Formula	Symmetry	Theory	Remark	E_form [eV atom⁻¹]
CaIrAl₃	I4mm	hybrid DFT (HSE06)	doubtful: it includes the strain energy of another functional's geometry	-0.58
Y3N2	R-3m	DFT-PBEsol	-	-1.46
Pd6In3Hf2Ga	Cmmm	r2SCAN+SOC	-	-0.66
Y₂Pt₃Cu	R-3m	MACE-MPA-0 (machine-learned potential)	-	-0.97
Ba₂Sr₂Ca₄Si₃Ge	I4mm	hybrid DFT (HSE06)	-	-0.49
Mg₂PtAg	Fm-3m	hybrid DFT (HSE06)	doubtful: it includes the strain energy of another functional's geometry	-0.62
B₂NP	P-4m2	optB86b-vdW	-	-0.39
Ca2La4Pd3Pt3	I4/mmm	hybrid DFT (HSE06)	doubtful: it includes the strain energy of another functional's geometry	-0.99
SrVF6	R-3m	DFT-PBEsol	-	-3.27
Ba₄CaTe₅	R-3m	r2SCAN+SOC	doubtful: it includes the strain energy of another functional's geometry	-2.06
SrMgAg2AlIn	C2/m	hybrid DFT (HSE06)	-	-0.26
NbAu₃	P4/nmm	MACE-MPA-0 (machine-learned potential)	-	-0.03
CaVZnF₆	P312	hybrid DFT (HSE06)	-	-3.26
SrYPt₂	Amm2	PET-MAD-S 1.6 (machine-learned potential)	-	-1.05
CsB₃S₅	P1	MACE-MPA-0 (machine-learned potential)	-	-0.66
CaSr4Se3S2	Cm	r2SCAN+SOC	doubtful: it includes the strain energy of another functional's geometry	-2.40